| Crystal | System | Method | Remark | Result |
|---|---|---|---|---|
| bare W(110) slab | surface W atom (bonded to 10 W, and to 2 C and O of the adsorbate; 0.1 Å above the adsorbate-free surface's top heavy atom) beside the adsorbed product of the step CCTBA → CO* + C11H10Co2O5* (CCTBA dissociates at its Co-C bond), coverage 0.88 per nm² | r²SCAN ΔSCF on r²SCAN+rVV10 geometries | its lab check passed, but had no case like this; the product may have lower forms | core-level W 4f7/2 binding energy (from the Fermi level, calibrated to one measured line) 31.55 eV; core-level W 4f7/2 binding-energy shift (relative to the substrate's own line) 0.15 eV; initial-state part of the W 4f7/2 shift (relative to the substrate's own line) 0.31 eV; final-state (screening) part of the W 4f7/2 shift (relative to the substrate's own line) -0.16 eV |
| a-HfO2 between two W(110) contacts (6.2 extra O/nm²) | W atom (bonded to 1 H at 1.89 Å, 1 O at 2.33 Å and 6 W at 2.67 to 3.22 Å; bonded to the added H; in the electrode's outer plane) at H on O's site (1.3 Å outside the electrode's outer plane) in a stack | r²SCAN ΔSCF | atoms' shifts narrowly missed their lab check; one small model of the interface; the stack has a lower, rebuilt form | core-level W 4f7/2 binding energy (from the Fermi level, calibrated to one measured line) 31.12 eV; core-level W 4f binding-energy shift (relative to the mean line inside the electrode without the defect) 0.04 eV |